{"compound": "gaseous Pd(CO)4⁺", "system": "doublet, cation of: tetracarbonylpalladium", "method": "ωB97X-D3(BJ)", "centre-to-ligand Pd–C distance [Å]": 2.129, "smallest angle subtended at palladium by two bonded carbon atoms [degrees]": 94, "largest carbon–palladium–carbon bond angle [degrees]": 150}